Computed values

## PdIn in P6₃/mmc, no. 194
r2SCAN+rVV10 results
current spin polarization P (majority minus minority): 0.00 %
Fermi velocity (RMS average): 10.81 10⁵ m/s
minimum plasma energy ħω_p over all directions: 5.06 eV
bulk resistivity times mean free path, ρ0λ: 10.9 10⁻¹⁶ Ω m²
product of bulk resistivity and mean free path along the most favourable axis: 8.9 10⁻¹⁶ Ω m²
ρλ figure of merit along the least favorable axis: 20.6 10⁻¹⁶ Ω m²

## YZrIn in P6₃/mmc, no. 194
r2SCAN results
V/N: 25 A^3/atom